* gallium zinc oxide (amorphous, 1 Ga per 1 Zn), Ga atom (with a share of the trapped electrons; neighbours O at 1.88, 1.91 and 1.92 Å; nearest metal Ga at 2.54 Å; 1.66 Å from the defect) at an O vacancy (charge 0; the missing O was bonded to 2 Ga and 1 Zn; nearest metals Ga at 1.5 Å, Ga at 1.7 Å, Zn at 2.5 Å, Ga at 3.5 Å and Ga at 3.8 Å): HSE06 ΔSCF on r2SCAN geometries (remark: not checked against measurements; a learned potential made the glass) Ga 2p XPS binding energy shift vs. the mean over Ga atoms in the defect-free film 0.00 eV